Computed values

crystal	system	functional	unit-cell edge length a [angstrom]	length of lattice vector b [angstrom]	avg. NN distance r_NN [angstrom]	thickness d from the bottommost to the topmost atom [angstrom]
intermetallic PdAl	slab cut parallel to the (110) plane, roughly 9 angstroms thick	DFT (PBEsol)	3.044	4.305	2.573	6.513